SnHg<sub>3</sub>Ru (R-3m, #166); r²SCAN+rVV10; crystallographic density D<sub>x</sub> 11.47 g/cm³; energy relative to competing phases 81 meV atom⁻¹; cohesive energy per atom 2.46 eV per atom; N(E<sub>F</sub>) 0.16 per eV per atom